Simulation summary

According to r2SCAN+rVV10, Cs$_2$RbOF (Cmcm) has a hole mass (along c) of 4.4 m_e, a hole mass (along a) of 4.8 m_e and a hole mass (along b) of 9.6 m_e.
According to r²SCAN, KAc(NH$_2$)$_4$ (C2/c) has a hole mass (at 2° from a) of 2.7 m_e, a hole mass (at 2° from the normal to the ab plane) of 8.4 m_e and a hole mass (along b) of 16 m_e.
At the r²SCAN level, alpha-RbN$_3$ shows a hole mass (in the ab plane) of 1.7 m_e and a hole mass (along c) of 19 m_e.
According to r²SCAN, CuInZrSe$_3$ (P2$_1$/m) has a hole mass (at 17° from [101]) of 0.34 m_e, a hole mass (at 13° from [10−1]) of 0.45 m_e and a hole mass (along b) of 0.67 m_e.